Calculated properties

Q: What does r²SCAN on HSE06 geometries give for Ti on Si's site next to interstitial H in 4H-SiC in P63mc (4H polytype, charge 0, spin 1/2, on the quasi-cubic site of Si, about Cs symmetry, nucleus: Ti with 1 H at 1.78 Å and 5 C at 1.98 to 2.55 Å, part of the defect and with the most spin) (remark: this charge is never the stable one)?
A: The ∫(ρ↑ − ρ↓) dV over the atom's Voronoi cell is 0.704 electrons.

Task: estimate the DD-PBE0 on HSE06 geometries result for iridium at an interstitial site in GaN (charge +2, spin 1/2, about Cs symmetry, nucleus: N with 4 Ga at 1.89 to 1.95 Å, 4.05 Å from the atom with the most spin) (remark: this charge is never the stable one).
Answer: isotropic ¹⁴N hfcc 7.42 MHz, axial part b of the ¹⁴N hyperfine interaction (A∥ = a_iso + 2b) 2.24 MHz, C_Q(¹⁴N) 0.58 MHz and ∫(ρ↑ − ρ↓) dV over the atom's Voronoi cell 0.042 electrons

Task: estimate the r²SCAN result for an O atom (bonded to 4 In; 2.97 Å from the defect) at interstitial H (charge -1; as a hydroxyl; nearest metals In at 2.6 Å, In at 2.7 Å, In at 2.7 Å, In at 3.0 Å and In at 3.1 Å) in amorphous In-Zn mixed oxide with a molar In-to-Zn ratio of 5:1 (remark: such values missed their lab check; a learned potential made the glass; it may ionize in a larger cell; metals trap two of the electrons, and in HSE06 such forms are almost never as stable as charge +1; includes a lasting rearrangement of the glass).
Answer: nuclear quadrupole coupling constant C_Q of ¹⁷O -2.00 MHz and quadrupole asymmetry parameter η 0.82

Task: estimate the PBE0-D3(BJ)/SMD//B3LYP-D4 result for the aqueous oxidation of the Si-Ge bond of Si(GeH3)(OH)F-GeH3 (a cluster model of SiGe) by H2O2 (3 further explicit waters, etchant at 1 mol/L, multistep oxidation) (remark: this method missed its lab check).
Answer: free energy of the pre-reaction complex with respect to the isolated reactants at 25 °C 16.1 kJ mol⁻¹, Gibbs free energy change for forming the intermediate adduct from the separated reactants at 25 °C 51.9 kJ mol⁻¹, G(TS2) − G(separated reactants) at 25 °C (TS2: Ge–O formation, Si–Ge and O–O cleavage, H transfer) 68.1 kJ mol⁻¹ and free energy of the product complex with respect to the isolated reactants at 25 °C -439.7 kJ mol⁻¹

Q: What does optB86b-vdW on r²SCAN geometries give for vacancy-mediated beryllium diffusion in TaC in Fm-3m (on the C sublattice, in a pair with one C vacancy) (remark: the same calculation in r2SCAN missed its lab check)?
A: The activation energy of diffusion at a fixed vacancy concentration is 2.66 eV.

Task: estimate the LAK on r²SCAN geometries result for heavily Zn-doped InAlP2 (P-4m2) with 3.12% substitution on the Al sublattice (3.4×10²⁰ cm⁻³) (chemically ordered alloy, periodic neutral impurities, r2SCAN lattice of the undoped host, spin-orbit coupling neglected) (remark: not checked against measurements).
Answer: penetration of the Fermi level into the valence band 0.131 eV and ε_c − ε_F 2.428 eV

Q: What does r²SCAN+rVV10 give for the band of the antisymmetric C-H stretch of CH3 bonded to Si (4 modes per cell) at the reacting site after the step SiMe3* → SiMe2* + Me* (earlier: SiMe3(NMe2) dissociates at its bond to NMe2) on bare Ir(111) (1.0 nm² cell) (remark: not checked against measurements; the product may have lower forms)?
A: The IR intensity per cell with the field normal to the surface is 12 km/mol.

Q: What does r²SCAN give for an O atom (neighbours Ga at 1.82 Å (which has 4 O), Ga at 1.88 Å (4 O), Zn at 1.96 Å (3 O); 2.97 Å from the defect) at an O vacancy (charge 0; the missing O was bonded to 1 In and 2 Zn; nearest metals Zn at 1.8 Å, In at 1.8 Å, Zn at 1.8 Å, In at 3.4 Å and In at 3.4 Å) in a-In–Ga–Zn–O with cation ratio In:Ga:Zn = 1:3:2 (remark: not checked against measurements; a learned potential made the glass; with the core hole its sign may differ)?
A: The initial-state oxygen 1s core-electron binding energy minus its mean value in the film without defects is 0.17 eV and the initial-state O 1s core-level shift (CLS) from the same atom's binding energy in the pristine structure is 0.23 eV.

Q: What does RPBE//r²SCAN+rVV10 give for the reaction GaCl3(g) → GaCl2* + Cl* (dissociative adsorption; GaCl2 goes to the Ga atom and Cl to the As atom) at two top atoms that face each other across a trough (bare Ga and bare As) on clean GaAs(110) (1.35 nm² cell) (remark: r2SCAN+rVV10 missed its lab check on barriers; a higher saddle may lie on the way)?
A: The energy barrier measured from the adsorbed state is 2.09 eV, the E_TS relative to separated reactants is 1.12 eV and the reverse reaction barrier is 0.70 eV.

Task: estimate the RPBE//rev-vdW-DF2 result for the dissociation of adsorbed N2 into 2 N adatoms on Mo(321) with NH preadsorbed at 12.6 nm⁻² (in-plane cell area 1.11 nm²) (remark: the barrier may be too high, as the path starts above the reactants' lowest state; the layer rearranges into a higher form than its reference, and a lower one may exist; any barrier to entering the layer is left out).
Answer: transition-state energy relative to the gas-phase reactant 0.71 eV

Task: estimate the r²SCAN result for a free-standing 0.66 nm thick (112) film of NbP in I41md (6 atomic layers, unlike faces with the top one Nb-terminated, with 3.4 H atoms/nm² adsorbed in an ordered layer on the top face).
Answer: separation of atomic planes 1 and 2 from the top after relaxation 0.125 Å, separation of atomic planes 2 and 3 from the top after relaxation 1.940 Å and separation of atomic planes 3 and 4 from the top after relaxation 0.374 Å

Q: What does DD-r²SCAN give for a complex of fluorine at an interstitial site and a hafnium substitutional on silicon in α-quartz SiO2 in P3221 (net spin moment: 1 μB for charge 0, 0 μB for charge -1, metastable defect configuration for charge 0) (remark: such barriers missed their lab check, and real ones can be far lower)?
A: The classical electron capture barrier at charge 0 from the configuration coordinate diagram is 2.33 eV and the Marcus hole-capture barrier, q = -1 is 0.24 eV.

Task: estimate the rev-vdW-DF2 result for the reaction Ti(CH3)2Cp2* → Ti(CH3)2(Cp)* + (Cp)* on Si/Ti-terminated Ti5Si3(0001) (remark: this method missed its lab check; the program warned about an electronic state; the path may rise further; only an estimate, as no saddle converged).
Answer: energy barrier for the surface reaction from the adsorbed initial state 0.44 eV and transition-state energy relative to the gas-phase reactant -1.37 eV

Task: estimate the DLPNO-CCSD(T)/CBS//B3LYP-D4 plus ωB97M-V/SMD solvation result for SiF3(SiH3) + S(O)2(OH)(OOH) → SiF3(OSiH3) + H2SO4 (in water) (undissociated solutes at 1 mol L⁻¹ in pure water, no explicit solvent molecules) (remark: checked against only a few measurements).
Answer: Gibbs free energy change for the reaction at 25 °C -567.8 kJ mol⁻¹

Task: estimate the r²SCAN+rVV10//rev-vdW-DF2 result for the reaction Al(iPr-amd)Cl2* → Al(iPr-amd)Cl* + Cl* on Al-terminated NiAl(100) (iPr-amd: N,N'-diisopropylacetamidinate) (remark: the same calculation in rev-vdW-DF2 missed its lab check).
Answer: energy barrier for the surface reaction from the adsorbed initial state 0.44 eV and transition-state energy relative to the gas-phase reactant -2.42 eV

Task: estimate the r²SCAN+rVV10 result for the band of the Ru-C stretch of C bonded to O and Ru (mixed with the skeletal bend at C bonded to three C and Ru; skeletal bend at Ru bonded to three Al and six C; one mode per cell) at the reacting site after the step Ru(dmbd)(CO)3 → Ru(dmbd)(CO)2* + CO* (dmbd = 2,3-dimethylbutadiene) on uncovered (111) face of aluminum (in-plane cell area of 1.1 nm²) (remark: the product may have lower forms).
Answer: average length of the stretching bonds 1.890 Å, Cartesian harmonic force constant k coupling the two atoms along their bond 10.3 eV/Å² and assigned motion's contribution to the vibrational band 25 %

Q: What does LAK on r²SCAN geometries give for a Zn atom (bonded to 4 O at 1.89 to 2.03 Å) in a-In–Ga–Zn–O with cation ratio In:Ga:Zn = 1:1:4 (pristine, quenched model 6) (remark: such values missed their lab check; a learned potential made the glass)?
A: The electric quadrupole interaction constant C_Q(⁶⁷Zn) is -18.9 MHz.

Task: estimate the LAK with a full core hole on r²SCAN geometries result for an O atom (of a hydroxyl; neighbours Zn at 2.05 Å (which has 4 O), In at 2.22 Å (5 O), In at 2.25 Å (6 O); H at 0.966 Å; 0.97 Å from the defect) at interstitial H (charge +1; as a hydroxyl; nearest metals Zn at 2.5 Å, In at 2.8 Å, In at 2.8 Å, Ga at 3.0 Å and In at 3.1 Å) in a-InGaZnO4 model prepared by cooling at 270 K/ps (remark: such values missed their lab check; a learned potential made the glass).
Answer: O K-edge NEXAFS onset shift referenced to the same atom without the defect 2.51 eV and defect-induced shift of the same atom's O K-edge absorption centroid 0.90 eV

Task: estimate the B2GP-PLYP-D3(BJ)//ωB97X-D3(BJ) result for gaseous Cr(CO)4(NCMe) (name: (acetonitrile)tetracarbonylchromium) (remark: not checked against measurements; spin-contaminated).
Answer: E(neutral) − E(anion) at the rearranged anion geometry 1.42 eV

Task: estimate the r²SCAN+rVV10 result for a 2-atom Au cluster on the hydroxylated m-HfO2 (-111) surface, with terminal and bridging OH coverages of 2.3 and 2.3 nm⁻² (most stable isomer lying flat on the surface).
Answer: shortest Au-Au distance in the cluster 2.49 Å, shortest bond length to surface O 2.21 Å, total Bader charge of the cluster -0.10 e, net spin magnetisation of the cluster by Hirshfeld partitioning 0.0 μ_B and cluster adhesion energy referenced to the unrelaxed gas-phase cluster in its supported shape (positive means bound) 2.59 eV

Task: estimate the harmonic transition-state theory on r²SCAN+rVV10//rev-vdW-DF2 result for Hf(NH3)Cl3(ads) → HfCl3(ads) + NH3(ads) on mixed-terminated (Hf/N) HfN(100) (remark: the same calculation in rev-vdW-DF2 missed its lab check on barriers).
Answer: log10 k_f(200 °C) in s⁻¹ 5.7, log10 k_f(300 °C) in s⁻¹ 6.8, log10 k_f(400 °C) in s⁻¹ 7.6 and log10 k_b (s⁻¹ per site, unit coverages) at 300 °C 7.5

Q: What does rev-vdW-DF2//r²SCAN+rVV10 give for the reaction SiH3Cl(g) → SiH2Cl* + H* (dissociative adsorption) at the two atoms of one dimer (bare Ge and bare Ge) on otherwise Cl-covered Ge(001)-2×1 (2.56 nm² cell) (remark: not checked against measurements)?
A: The pre-reaction adsorption energy, negative when bound is -0.52 eV and the reaction energy relative to the separated reactants is -1.35 eV.

Task: estimate the r²SCAN+rVV10 result for FE Hf0.5Zr0.5O2(001) (Pca2_1) between Si-terminated CoSi2(001) plates with no voltage across them (8 cation planes thick, ordered alloy, fluorite-type CoSi2 strained to fit the film, abrupt single-domain model, polarization counted from cubic fluorite, with 1/2 N added for each outermost cation at its top interface, polarized toward the top interface) (remark: not checked against measurements; the electrode is strained by up to 5.1%).
Answer: P_z(film center)/P_z(bulk) 92 %

Task: estimate the r²SCAN + one-dimensional multiphonon theory with HSE06 coupling result for a tungsten substitutional on aluminum in AlN (spin state with total moment 3 μB for defect charge 0 and 4 μB for defect charge -1) (remark: the spin is unsure; depends on where the coupling is taken; such values missed their lab check badly, and real capture can be far faster).
Answer: electron-capture cross section of the 0 charge state at 300 K, direct multiphonon process 1.8e-14 cm²